First-principles data

1. ionizing electron–Y(SiH3)Cl2 collision producing YCl2 + SiH3⁺ + 2e in the gas phase: B2GP-PLYP-D3(BJ)//ωB97X-D3(BJ) (remark: not checked against measurements) thermochemical threshold E_th(0 K) 10.40 eV
2. gaseous MoBr2(CO)2, name: dibromodicarbonylmolybdenum: binary-encounter-Bethe (BEB) theory on Hartree-Fock orbitals with an ωB97M-V threshold (remark: not checked against measurements; Hartree-Fock's electronic state may differ from DFT's) maximum total electron-impact ionization cross section 16.8 Å², electron energy at the ionization cross section maximum 74 eV
3. InGaZnO4 in a low-density amorphous state at 5.53 g/cm³, Ga atom (bonded to 5 O; 3.89 Å from the defect) at an O vacancy holding two H (charge 0; as two H on metals; the missing O was bonded to 1 In, 1 Ga and 1 Zn; nearest metals Zn at 2.6 Å, In at 2.6 Å, Ga at 2.7 Å, Zn at 2.9 Å and Zn at 3.2 Å): r2SCAN meta-GGA (remark: such values missed their lab check; a learned potential made the glass) ⁷¹Ga C_Q 10.9 MHz, EFG tensor asymmetry 0.53
4. clean W(110), reaction HfCpCl3 → C5H4Cl3Hf* + H* (by C-H scission; HfCpCl3 = trichloro(cyclopentadienyl)hafnium) at a full inhibitor layer of acetic acid (bound by AcOH → C2H3O2* + ½ H2; 7.4 per nm²), less one molecule per cell,, 10 Pa gas pressure, 1.48 nm² cell: transition-state theory on rev-vdW-DF2//r²SCAN+rVV10 (remark: not checked against measurements; from a constrained structure, not a true saddle; with estimated vibrations) log10 of the first-order rate constant for reaction of the adsorbed species, in s⁻¹, at 250 °C -24.8
5. Zr5AgSb3 [#193], relaxed using the r2SCAN functional: LAK + Boltzmann transport with a constant mean free path (remark: not checked against measurements) transverse orbital magnetoresistance ratio averaged over three axes for field times mean free path of 100 T nm 3.4 %, transverse orbital magnetoresistance ratio averaged over three axes for field times mean free path of 1000 T nm 69 %, longitudinal orbital MR (three-axis average, field × mean free path = 100 T nm) 1.4 %, longitudinal orbital MR (three-axis average, field × mean free path = 1000 T nm) 21 %
6. Pt(111) + 5.0 O/nm² (adsorbed on the bare surface), lateral cell area of 0.80 nm²: r²SCAN+rVV10 (remark: r2SCAN+rVV10's magnetism here may be an artefact; this method missed its lab check on level shifts) φ 6.06 eV, Δφ vs. the unmodified surface 0.27 eV
7. gas-phase dissociation MoCl4(NEtMe)⁺ → MoCl3(NEtMe) + Cl⁺: ωB97M-V//ωB97X-D3(BJ) (remark: not checked against measurements; the ion is at best metastable) D(0 K) 6.70 eV
8. polar orthorhombic (Pca21) ZrO2 with Gd on 18.8% of the cation sites and compensating vacancies on 4.69% of the O sites, stress-free, one quasi-random Zr26Gd6O61 cell: DFT-LDA (remark: not checked against measurements; the polar phase is strongly distorted; a more distorted form of the stress-free polar phase is lower) cell parameter a 5.187 angstrom, b 5.095 angstrom, cell length c 5.124 angstrom
9. diamond-cubic germanium [#227], S diffusing interstitially, path: the lowest for long-range travel, charge 0: r2SCAN meta-GGA (remark: this method missed its lab check) lowest eigenvalue of the saddle-point elastic dipole tensor relative to the orientation-averaged ground state (positive for lattice expansion) -2.5 eV, intermediate principal value of the saddle-point elastic dipole tensor relative to the orientation-averaged ground state (positive = expansive) -0.1 eV, maximum eigenvalue of the elastic dipole difference P_saddle − ⟨P_gs⟩, with ⟨ ⟩ the average over orientations (positive = expansive) 8.8 eV
10. MeCpH adsorbed on Si-terminated PtSi(011) (axes b < a < c), MeCpH: 1-methylcyclopentadiene: detailed balance with unit sticking on optB88-vdW//rev-vdW-DF2 (remark: the same calculation in rev-vdW-DF2 missed its lab check on binding energies) log10 of the desorption rate constant in s⁻¹ at 200 °C -3.5, log10 of the desorption rate constant in s⁻¹ at 300 °C 0.3, log10 of the desorption rate constant in s⁻¹ at 400 °C 3.0
11. a free-standing (001) film of 6 cation layers cut from polar orthorhombic (Pca21) ZrO2, polar axis c, 1×2 cell, with 2 × (OH⁻ added on the positive face and H⁺ added on the negative face), doped with 1 Sr for Zr and 1 O vacancy per 53 Å² cell, dopants in the middle layers: one-shot HSE06 on r²SCAN+rVV10 orbitals and geometries (remark: not checked against measurements) ΔE_sol (host + rock-salt SrO → doped host + monoclinic ZrO2) -0.077 eV per Sr
12. amorphous SiOCN containing 11 atomic percent hydrogen (modeled as Si40O40N18C10H14), reaction Si-C + HF → Si-F + H-C of one molecule with one Si-C bond, single representative site, bond length 1.88 Å, nearest neighbors 2 O, 1 N and 1 C for the attacked Si and 2 H and 2 Si for the leaving C, whose other bonds lie at 106°, 106° and 129° to the breaking bond: r²SCAN on r²SCAN+rVV10 geometries (remark: not checked against measurements; the glass is a bond-switching model) insertion energy of the intact molecule from the gas phase to a site beside the bond in the empty glass -0.26 eV